Simulation summary

Y2Pd4AlSi3 in P-4m2 by DFT-r2SCAN -> ρλ along the worst axis 20.7 ×10⁻¹⁶ Ω m²